{"formula": "BaTh₂C₆", "sg": "C2/m", "xc": "vdW-DF3-opt2", "formation energy [eV/atom]": -0.16}
{"formula": "CaY₂Te₃", "sg": "Immm", "xc": "DFT-PBEsol", "magnetic moment [μB/atom]": 0.00}
{"formula": "BeSn2OF4", "sg": "P-1", "xc": "r2SCAN+rVV10 with independent particles and HSE06's gap, at long wavelengths", "long-wave birefringence by independent particles": 0.070, "long-wave refractive index by independent particles": 1.90}
{"formula": "Tl2SiSe3", "sg": "P-1", "xc": "r2SCAN+rVV10", "computed Kane energy of the transition across the least direct gap [eV]": 0.17, "computed height of the onset of absorption above the band gap [eV]": 0.36}
{"formula": "NbO2(ClO2)", "sg": "Ima2", "xc": "r2SCAN+rVV10", "density [g/cm³]": 3.67, "cohesive energy [eV/atom]": 4.75}
{"formula": "Cs₂Ge₃O₇", "sg": "P4̄2₁m", "xc": "r2SCAN+rVV10", "formation energy [eV/atom]": -1.93}
{"formula": "Sr₂RhPtH₆", "sg": "Fm3̄m", "xc": "DFT-PBEsol", "density [g/cm³]": 7.43, "states at Fermi level [per eV per atom]": 0.14}
{"formula": "double perovskite Cs₂NaInF₆", "xc": "r2SCAN, of the electrons alone, at long wavelengths", "refractive index": 1.505, "birefringence": 0.000}
{"formula": "Sr₂RhH₄", "sg": "I4/mmm", "xc": "DFT-r2SCAN", "resistivity at 300 K of a square wire 8 nm wide in r2SCAN [μΩ cm]": 36.7}
{"formula": "SbAs3Te6", "sg": "P3m1", "xc": "optB86b-vdW", "density [g/cm³]": 6.23, "energy above competing phases [meV/atom]": 16}
{"formula": "Na₃HO", "sg": "R3c", "xc": "DFT-r2SCAN", "formation energy [eV/atom]": -0.90}
{"formula": "Na2Be(N3)N", "sg": "Aea2", "xc": "DFT-r2SCAN", "magnetic moment [μB/atom]": 0.00}